Computed values

compound, space group, method, magnetic moment per atom [μ_B/atom]
Ba2CuB2O6, R-3m, SOGGA, 0.09